Computed values

## Li3SbS4 [Pmn2_1]
DFT-r2SCAN results
remark: doubtful: it includes the strain energy of another functional's geometry
heat of formation: -1.02 eV atom⁻¹

## Pt5Al [P4/mmm]
LDA+SOC results
remark: doubtful: it includes the strain energy of another functional's geometry
heat of formation: -0.36 eV atom⁻¹

## Pt6TeSe5 [R32]
SCAN results
remark: doubtful: it includes the strain energy of another functional's geometry
heat of formation: -0.08 eV atom⁻¹

## Y5Bi4Se [I4/m]
DFT-HSE06 results
remark: doubtful: it includes the strain energy of another functional's geometry
heat of formation: -1.31 eV atom⁻¹

## Ti2CrIr [Fm-3m]
PET-OMat-S (machine-learned potential) results
heat of formation: -0.57 eV atom⁻¹

## C40 TaGe2
DFT-r2SCAN results
heat of formation: -0.20 eV atom⁻¹

## NaGaTe2 [I-42d]
DFT-HSE06 results
heat of formation: -0.71 eV atom⁻¹

## ScTiAg4 [P4/mmm]
DFT-PBEsol results
heat of formation: -0.17 eV atom⁻¹

## TaNbWMo [F-43m]
PET-MAD-S 1.6 (machine-learned potential) results
heat of formation: -0.09 eV atom⁻¹

## Sr3Hg2SnGe [C2/c]
DFT (LDA) results
remark: doubtful: it includes the strain energy of another functional's geometry
heat of formation: -0.64 eV atom⁻¹

## HgMg2ZnTe4 [Pmm2]
PET-OMat-S (machine-learned potential) results
heat of formation: -0.59 eV atom⁻¹

## CsInBiH [P3m1]
LAK results
remark: doubtful: it includes the strain energy of another functional's geometry
heat of formation: -0.38 eV atom⁻¹

## Y6Cu6Te2Se [P-62m]
DFT-r2SCAN results
heat of formation: -0.84 eV atom⁻¹

## Hf3O [P6_322]
BLYP results
remark: doubtful: it includes the strain energy of another functional's geometry
heat of formation: -1.34 eV atom⁻¹

## La4TeSe2S5 [P1]
DFT-PBEsol results
heat of formation: -1.78 eV atom⁻¹

## TaV5C4 [C2/m]
r2SCAN+SOC results
remark: doubtful: it includes the strain energy of another functional's geometry
heat of formation: -0.57 eV atom⁻¹

## SrPtZn [P-6m2]
DFT-r2SCAN results
heat of formation: -0.77 eV atom⁻¹

## TaWMo4 [Cmmm]
PET-OMat-S (machine-learned potential) results
heat of formation: -0.09 eV atom⁻¹

## Ti2NbAl3 [P-3m1]
BEEF-vdW results
remark: doubtful: it includes the strain energy of another functional's geometry
heat of formation: -0.27 eV atom⁻¹

## Mg3RhGa2 [Immm]
WC results
remark: doubtful: it includes the strain energy of another functional's geometry
heat of formation: -0.34 eV atom⁻¹

## NaMg2InSe4 [Ama2]
PET-OMAD-S (machine-learned potential) results
heat of formation: -0.95 eV atom⁻¹

## Pt3In8Ga [Pm-3m]
DFT-HSE06 results
remark: doubtful: it includes the strain energy of another functional's geometry
heat of formation: -0.48 eV atom⁻¹

## CuNi5Se8 [F-43m]
r2SCAN+rVV10 results
heat of formation: -0.35 eV atom⁻¹

## Sc5Sb2P2Se [C2/m]
DFT-r2SCAN results
heat of formation: -1.47 eV atom⁻¹